(114)-oriented BeIr2Pt6Si3 surface (space group P-4m2)
functional: DFT (r2SCAN)
surface energy: 2.07 J/m2

(103)-oriented Al4La3O7 surface (space group I4/mmm)
functional: DFT (r2SCAN)
surface energy: 0.75 J/m2

(01-12)-oriented CdCeN2 surface (space group P3m1)
functional: DFT (r2SCAN)
surface energy: 1.02 J/m2

LuNiZnSi2 (space group I-4m2), (110) surface, no spin
functional: DFT (r2SCAN)
surface energy: 1.62 J/m2

(11-1)-oriented B20Th3Y5 surface (space group P1)
functional: DFT (r2SCAN)
surface energy: 1.61 J/m2

(110)-oriented alpha-Si4Zr5 surface
functional: DFT (r2SCAN)
surface energy: 1.94 J/m2

(011)-oriented GaGePt3SiTi3 surface (space group Cm)
functional: DFT (r2SCAN)
surface energy: 1.69 J/m2

In3Sn3Sb2 (space group P-4m2), (100) surface
functional: DFT (r2SCAN)
surface energy: 0.53 J/m2

(100)-oriented AsP surface (space group Pnma)
functional: r2SCAN+D4
surface energy: 0.20 J/m2

(31-1)-oriented N3Y2Zr2 surface (space group C2/m)
functional: DFT (r2SCAN)
surface energy: 1.30 J/m2

(103)-oriented Mg2O3Sr surface (space group Immm)
functional: DFT (r2SCAN)
surface energy: 1.28 J/m2

(10-17)-oriented NiO6PtRh2 surface (space group R3)
functional: r2SCAN+U
remark: may be polar
surface energy: 1.71 J/m2

(11-20)-oriented CuScTe2 surface (space group P3m1)
functional: DFT (r2SCAN)
surface energy: 0.47 J/m2

MgGeTe2 (space group R-3m), (10-14) surface
functional: r2SCAN+rVV10
surface energy: 0.36 J/m2

(010)-oriented As9F6KO12 surface (space group Pmmm)
functional: DFT (r2SCAN)
remark: may be polar
surface energy: 0.79 J/m2

CuTaO3 (space group C2/m), (111) surface
functional: r2SCAN+U
surface energy: 0.79 J/m2

wurtzite InN (space group P63mc), (20-21) surface
functional: r2SCAN+rVV10
surface energy: 1.92 J/m2

(110)-oriented ordered CdTe0.5S0.5 surface (space group P-4m2)
functional: DFT (r2SCAN)
surface energy: 0.38 J/m2

(10-10)-oriented B4W surface (space group P63/mmc)
functional: DFT (r2SCAN)
surface energy: 2.97 J/m2

(10-11)-oriented Al7C8Mg4Y surface (space group P3m1)
functional: DFT (r2SCAN)
surface energy: 1.62 J/m2

(111)-oriented Co5Pt surface (space group Cmmm)
functional: DFT (r2SCAN)
surface energy: 2.40 J/m2

(11-26)-oriented calcite BLuO3 surface (space group R-3c)
functional: DFT (r2SCAN)
surface energy: 1.10 J/m2

(110)-oriented O8PbSn3 surface (space group P2)
functional: r2SCAN+rVV10
surface energy: 1.60 J/m2

Al2Ta6O11 (space group P-3m1), (0001) surface
functional: DFT (r2SCAN)
surface energy: 1.26 J/m2

(13-3)-oriented CdHg5S6 surface (space group Cm)
functional: DFT (r2SCAN)
surface energy: 0.28 J/m2

(130)-oriented N4Nb2Y surface (space group Cmcm)
functional: DFT (r2SCAN)
surface energy: 1.28 J/m2

(110)-oriented O5Pb2W surface (space group C2/m)
functional: r2SCAN+U
surface energy: 0.31 J/m2

(0001)-oriented AgP2S6Sc surface (space group P-31c)
functional: r2SCAN+rVV10
surface energy: 0.13 J/m2

HfZrN2 (space group I41/amd), (100) surface
functional: DFT (r2SCAN)
surface energy: 1.60 J/m2

(100)-oriented B6Re2Ru surface (space group Cmcm)
functional: DFT (r2SCAN)
surface energy: 3.51 J/m2

(110)-oriented AlInMgSb4Sn surface (space group I-4)
functional: DFT (r2SCAN)
surface energy: 0.53 J/m2

(110)-oriented Be2Te3Zn surface (space group Cmc21)
functional: DFT (r2SCAN)
surface energy: 0.34 J/m2